Simulation summary

strontium iron niobate (C2/m, #12), -1.2% uniaxial strain along [010]; HSE (remark: not the ground state); volume 12.4 Å³ per atom
MoRh2Ga (I4/mmm, #139); r²SCAN; volume 14.2 Å³ per atom
CoNiAgAl3 (I4/mmm, #139); r²SCAN; volume 13.0 Å³ per atom
SrCu2Se4 (I41/a, #88), +2.4% biaxial strain in the (001) plane; PET-OMat-S (machine-learned potential); volume 26.5 Å³ per atom
PdAuCu3In (P3m1, #156); r²SCAN; volume 14.5 Å³ per atom
Bi3SbSeTe5 (Pm, #6), -0.5% biaxial strain in the (001) plane; GFN1-xTB (tight binding); volume 29.2 Å³ per atom
Nb2Ru7Co3 (Pm, #6); r²SCAN (remark: doubtful); volume 13.5 Å³ per atom
Ti4FeAu3 (P4/mmm, #123), -0.75% biaxial strain in the (110) plane; r²SCAN; volume 15.7 Å³ per atom